Q: What does DFT-r2SCAN give for a Ga atom (neighbours O at 1.86, 1.96, 2.01 and 2.03 Å; H at 1.57 Å; nearest metal Ga at 2.90 Å; 1.57 Å from the defect) at an O vacancy with one H 2.6 Å away (charge -1; as H on metal; the missing O was bonded to 1 In and 2 Ga; the metals nearest to the vacant site are Ga at 1.4 Å, In at 1.9 Å, Ga at 2.1 Å, Zn at 3.1 Å and Ga at 3.4 Å) in amorphous In-Ga-Zn oxide (In:Ga:Zn = 1:4:1) (remark: such values missed their lab check; a learned potential made the glass; metals trap two of the electrons, and in HSE06 such forms are almost never as stable as charge +1)?
A: The ⁷¹Ga quadrupolar coupling constant C_Q is -26.7 MHz and the EFG asymmetry parameter η is 0.72.

Q: What does DFT-r2SCAN give for a Ga atom (neighbours O at 1.85, 1.89, 2.00 and 2.04 Å; H at 1.60 Å; nearest metal Ga at 2.92 Å; 1.6 Å from the defect) at an O vacancy with one H 4.1 Å away (charge +1; as H on metal; the missing O was bonded to 3 Ga; the metals nearest to the vacant site are Ga at 2.2 Å, Ga at 2.6 Å, Ga at 2.9 Å, Ga at 3.1 Å and Ga at 3.1 Å) in amorphous In-Ga oxide (In:Ga = 1:5) (remark: such values missed their lab check; a learned potential made the glass)?
A: The ⁷¹Ga quadrupolar coupling constant C_Q is -16.8 MHz and the EFG asymmetry parameter η is 0.69.

Q: What does LAK on r2SCAN geometries give for a Ga atom (bonded to 4 O; 2.47 Å from the defect) at an O vacancy holding one H (charge +1; as H on metal; the missing O was bonded to 2 In and 2 Ga; nearest metals Ga at 1.8 Å, Ga at 2.6 Å, In at 2.7 Å, Ga at 3.5 Å and Ga at 3.5 Å) in amorphous In-Ga-O with In:Ga = 2:1 (remark: such values missed their lab check; a learned potential made the glass; includes a lasting rearrangement of the glass)?
A: The ⁷¹Ga quadrupolar coupling constant C_Q is 25.2 MHz.

Task: estimate the HSE06 on r2SCAN geometries result for a Ga atom (bonded to 4 O; 3.85 Å from the defect) at an O vacancy holding one H (charge +1; as H on metal; the missing O was bonded to 3 In; nearest metals In at 1.9 Å, In at 2.1 Å, In at 2.3 Å, In at 3.1 Å and Ga at 3.3 Å) in amorphous InGaZnO_x (In/Ga/Zn molar ratio 2/1/1) (remark: such values missed their lab check; a learned potential made the glass).
Answer: ⁷¹Ga quadrupolar coupling constant C_Q 12.3 MHz

Task: estimate the LAK on r2SCAN geometries result for a Ga atom (bonded to 4 O; 3.78 Å from the defect) at interstitial H (charge +1; as a hydroxyl; nearest metals Ga at 2.2 Å, Ga at 2.4 Å, Ga at 2.5 Å, In at 2.9 Å and Ga at 3.3 Å) in amorphous In-Ga-O with In:Ga = 1:2 (remark: such values missed their lab check; a learned potential made the glass).
Answer: ⁷¹Ga quadrupolar coupling constant C_Q -16.2 MHz

Q: What does DFT-r2SCAN give for a Ga atom (bonded to 5 O; to 4 O without the defect; 2.60 Å from the defect) at interstitial H (charge +1; as a hydroxyl; nearest metals Ga at 2.6 Å, Ga at 2.6 Å, In at 2.7 Å, Zn at 2.8 Å and Ga at 2.8 Å) in amorphous InGaZnO_x (In/Ga/Zn molar ratio 2/3/1) (remark: such values missed their lab check; a learned potential made the glass; includes a lasting rearrangement of the glass)?
A: The ⁷¹Ga quadrupolar coupling constant C_Q is 33.5 MHz and the EFG asymmetry parameter η is 0.46.

Task: estimate the DFT-r2SCAN result for a Ga atom (bonded to 4 O at 1.82 to 1.89 Å) (the lower in coupling of 2 such) in amorphous InGaZnO_x (In/Ga/Zn molar ratio 2/1/3) (defect-free, quenched sample 3) (remark: such values missed their lab check; a learned potential made the glass).
Answer: ⁷¹Ga quadrupolar coupling constant C_Q -21.9 MHz and EFG asymmetry parameter η 0.88

Q: What does HSE06 on r2SCAN geometries give for a Ga atom (neighbours O at 1.81, 1.89, 2.10 and 2.14 Å; H at 1.60 Å; nearest metal Ga at 2.96 Å; 1.6 Å from the defect) at interstitial H (charge -1; as H on metal; nearest metals Ga at 1.6 Å, Zn at 1.8 Å, Ga at 2.9 Å, Ga at 3.2 Å and Zn at 3.2 Å) in amorphous Ga-Zn-O with Ga:Zn = 2:1 (remark: such values missed their lab check; a learned potential made the glass; usually not the lowest form at this charge)?
A: The ⁷¹Ga quadrupolar coupling constant C_Q is -32.7 MHz and the EFG asymmetry parameter η is 0.52.

Task: estimate the DFT-r2SCAN result for a Ga atom (bonded to 5 O; 3.71 Å from the defect) at an O vacancy (charge +2; the missing O was bonded to 1 In and 2 Ga; nearest metals Ga at 1.9 Å, Ga at 2.1 Å, In at 2.4 Å, In at 3.4 Å and In at 3.6 Å) in amorphous In-Ga-O with In:Ga = 1:1 (remark: such values missed their lab check; a learned potential made the glass).
Answer: ⁷¹Ga quadrupolar coupling constant C_Q -16.3 MHz and EFG asymmetry parameter η 0.53

Q: What does DFT-r2SCAN give for a Ga atom (bonded to 5 O; 2.10 Å from the defect) at an O vacancy (charge +2; the missing O was bonded to 4 Ga; nearest metals Ga at 2.1 Å, Ga at 2.1 Å, Ga at 2.3 Å, Ga at 2.4 Å and Ga at 3.1 Å) in Ga2O3 in the amorphous state (remark: such values missed their lab check; a learned potential made the glass)?
A: The ⁷¹Ga quadrupolar coupling constant C_Q is 18.7 MHz and the EFG asymmetry parameter η is 0.31.

Q: What does HSE06 on r2SCAN geometries give for a Ga atom (bonded to 4 O at 1.81 to 1.89 Å) in amorphous Ga-Zn-O with Ga:Zn = 1:1 (defect-free, quenched sample 8) (remark: such values missed their lab check; a learned potential made the glass)?
A: The ⁷¹Ga quadrupolar coupling constant C_Q is 15.7 MHz.

Task: estimate the LAK on r2SCAN geometries result for a Ga atom (bonded to 5 O; 3.80 Å from the defect) at interstitial H (charge -1; as H on metal; nearest metals Ga at 1.7 Å, Ga at 1.9 Å, Ga at 2.7 Å, Ga at 3.3 Å and Ga at 3.4 Å) in amorphous Ga-Zn-O with Ga:Zn = 5:1 (remark: such values missed their lab check; a learned potential made the glass; usually not the lowest form at this charge).
Answer: ⁷¹Ga quadrupolar coupling constant C_Q -23.6 MHz

Task: estimate the DFT-r2SCAN result for a Ga atom (bonded to 4 O; 3.84 Å from the defect) at an O vacancy (charge 0; the missing O was bonded to 1 In and 2 Ga; nearest metals Ga at 1.5 Å, Ga at 1.8 Å, In at 2.9 Å, In at 2.9 Å and Zn at 3.2 Å) in amorphous InGaZnO_x (In/Ga/Zn molar ratio 1/2/1) (remark: such values missed their lab check; a learned potential made the glass).
Answer: ⁷¹Ga quadrupolar coupling constant C_Q 30.4 MHz and EFG asymmetry parameter η 0.60

Task: estimate the DFT-r2SCAN result for a Ga atom (bonded to 4 O; 3.69 Å from the defect) at an O vacancy holding one H (charge -1; as H on metal; the missing O was bonded to 2 In and 2 Ga; nearest metals Ga at 1.6 Å, Ga at 1.7 Å, In at 2.5 Å, In at 2.9 Å and In at 3.5 Å) in amorphous InGaZnO_x (In/Ga/Zn molar ratio 3/2/1) (remark: such values missed their lab check; a learned potential made the glass; metals trap two of the electrons, and in HSE06 such forms are almost never as stable as charge +1; includes a lasting rearrangement of the glass).
Answer: ⁷¹Ga quadrupolar coupling constant C_Q 19.1 MHz and EFG asymmetry parameter η 0.39

Task: estimate the LAK on r2SCAN geometries result for a Ga atom (bonded to 4 O; 3.55 Å from the defect) at an O vacancy (charge +2; the missing O was bonded to 3 Ga; nearest metals Ga at 1.9 Å, Ga at 2.1 Å, Ga at 2.4 Å, Ga at 3.3 Å and Ga at 3.3 Å) in amorphous InGaZnO_x (In/Ga/Zn molar ratio 1/3/2) (remark: such values missed their lab check; a learned potential made the glass; includes a lasting rearrangement of the glass).
Answer: ⁷¹Ga quadrupolar coupling constant C_Q 20.6 MHz

Q: What does LAK on r2SCAN geometries give for a Ga atom (bonded to 4 O; 2.67 Å from the defect) at interstitial H (charge -1; as a hydroxyl; nearest metals Zn at 2.2 Å, Zn at 2.4 Å, Zn at 2.5 Å, Zn at 2.6 Å and Zn at 2.7 Å) in amorphous Ga-Zn-O with Ga:Zn = 1:2 (remark: such values missed their lab check; a learned potential made the glass; metals trap two of the electrons, and in HSE06 such forms are almost never as stable as charge +1; includes a lasting rearrangement of the glass)?
A: The ⁷¹Ga quadrupolar coupling constant C_Q is 16.2 MHz.

Q: What does DFT-r2SCAN give for a Ga atom (bonded to 5 O; to 4 O without the defect; 2.65 Å from the defect) at interstitial H (charge +1; as a hydroxyl; nearest metals Ga at 2.6 Å, In at 2.7 Å, In at 2.7 Å, Ga at 3.0 Å and Zn at 3.4 Å) in amorphous InGaZnO4 (remark: such values missed their lab check; a learned potential made the glass; includes a lasting rearrangement of the glass)?
A: The ⁷¹Ga quadrupolar coupling constant C_Q is -24.4 MHz and the EFG asymmetry parameter η is 0.50.